First-principles data

a free-standing (100) film of 8 cation layers cut from tetragonal (P42/nmc) HfO2, indexed on a 3.6 × 3.6 × 5.2 Å cell, with 3 H2O taken up on each face per 37 Å² cell by r2SCAN on r2SCAN+rVV10 geometries (remark: not checked against measurements; it may have no barrier to the lower form; some molecules are loosely bound and turn easily; sensitive to the arrangement of H; only metastable) => absolute value of the vacuum-level discontinuity across the film 0.01 eV